crystal & case & theory & remark & result \\
\hline
amorphous HfO$_{2}$ surface bearing 6.7 OH groups per nm² & tetrakis(dimethylamido)hafnium adsorbed on a full inhibitor layer of trimethoxy(propyl)silane (bound by Si(nPr)(OMe)3 + H* → SiC5H13O2* + CH4O; 2.5 per nm²), less one molecule per cell,, 1.19 nm² cell & transition-state theory on optB88-vdW//r2SCAN+rVV10 & not checked against measurements; one patch of a glass that a learned potential made; with estimated vibrations & Arrhenius desorption activation energy of the intact molecule at 250 °C 1.08 eV; decadic logarithm of the molecular desorption rate constant in s⁻¹ at 150 °C 6.2; decadic logarithm of the molecular desorption rate constant in s⁻¹ at 250 °C 8.7; decadic logarithm of the molecular desorption rate constant in s⁻¹ at 350 °C 10.3 \\
atomic F adsorbed on Ni/Si-terminated NiSi(010) (axes b < a < c) & - & rev-vdW-DF2 & this method missed its lab check & energy of adsorption (negative = exothermic) -5.47 eV; formation energy ΔE$_{f}$ with respect to gaseous HF and H$_{2}$ -1.58 eV \\
NH$_{2}$ on Ge(100)-(2×1) with each dimer atom capped by a single H & coverage 0.78 per nm², intact & ωB97M-V//r2SCAN+rVV10 & not checked against measurements; at best metastable, as a reacted form is lower in r2SCAN+rVV10; a bond of the surface opens & adsorption energy, defined as E(adsorbate/surface) − E(surface) − E(free adsorbate) -1.42 eV \\
single oxygen atom substituted into the copper lattice 3.6 Å beneath the (100) face & O relaxes off the site & RPBE on rescaled rev-vdW-DF2 geometries & the same calculation in rev-vdW-DF2 missed its lab check on pure metals & E$_{f}$(O_Cu) referenced to H$_{2}$O(g) − H$_{2}$(g) and solid Cu 2.97 eV; energy change on moving the impurity to this site from an equivalent site 5.4 Å below the surface 0.07 eV \\
clean (100) surface of TiN & reaction NMe3 → C3H8N* + H* (by C-H scission, with the H going to the surface's N; NMe3 = trimethylamine), 1.16 nm² cell & optB88-vdW//r2SCAN+rVV10 & r2SCAN+rVV10 missed its lab check on barriers & activation energy from the adsorbed state 1.55 eV; TS energy relative to separated reactants 0.45 eV \\
amorphous InGaZnO$_{4}$ with 6.9 OH groups per square nanometer & reaction O-AlEt2* + H2O → O-AlEt(OH)* + C2H6 (co-reactant's ligand exchange; following O-H* + AlEt3 → O-AlEt2* + C2H6; the grafted Al is bonded to one O and one OH of the surface), 1.16 nm² cell & r2SCAN+rVV10 & not checked against measurements; one patch of a glass that a learned potential made; the reference surface relaxed to a lower form & precursor-state adsorption energy before reaction (negative = bound) -0.82 eV; energy change on going from the separated reactants to the separated products -0.90 eV; reaction energy ΔE, separated reactants → separated products, at the most favorable site found -1.84 eV; energy of the adsorbed products relative to the separated reactants, before desorption -1.11 eV; product desorption energy 0.21 eV \\
gas-phase ion-pair formation e⁻ + RhMe(CO)3 → Rh(CO)3⁺ + CH3⁻ + e⁻ & - & CCSD(T)//ωB97X-D3(BJ) & not checked against measurements & 0 K thermochemical threshold energy 9.83 eV \\
wurtzite AlN & N$_\text{Al}$, charge +3, spin 1/2, about Cs symmetry, nucleus: Al with 4 N at 1.86 to 1.89 Å, 1.88 Å from the atom with the most spin, mean of 2 alike & PBEsol on HSE06 geometries & - & e²qQ/h of ²⁷Al -3.91 MHz; N↑ − N↓ in the atom's Voronoi cell 0.002 electrons \\